crystal  space group  functional  mean Bader basin volume (Pb) [Å³]  mean Bader basin volume (Al) [Å³]  mean Bader basin volume (Sb) [Å³]  mean Bader basin volume (O) [Å³]
rhombohedral Pb₄AlSb₃O₁₃  R3m  r²SCAN  20.6  3.5  8.9  13.1